Calculations on the reaction IrH(PF3)4(g) + 2 O2(g) → Ir(s) + 4 POF3(g) + 1/2 H2(g) with ωB97M-V with measured sublimation enthalpies (remark: this method missed its lab check) yield a ΔH_rxn(298 K) of -9.17 eV.